First-principles data

GGA-PBEsol gives a foreign Ag atom on the (111) crystal face of Cu (copper) [Fm-3m, No. 225] (unreconstructed, with the B step (close-packed, with a triangular microfacet), on the vicinal (332) surface with terraces 11.7 Å wide, one Ag per 7.6 Å of step, with Ag in place of a top-layer Cu atom in the terrace's middle) (remark: converged only to about 0.04 eV) a WF shift vs. the pristine surface of 0.03 eV.